| formula | space group | theory | volume [Å³/atom] |
|---|---|---|---|
| SiCl4 | I-42m | HSE06+D3 | 32 |